First-principles data

- IrS₂ [No. 62], T = 300 K: r²SCAN a-axis lattice thermal conductivity of a single 100 nm grain 5.2 W/(m K), b-axis κ_ph within one 100 nm crystallite 24 W/(m K), intragranular κ_lat along the c axis (grain size 100 nm) 6.5 W/(m K)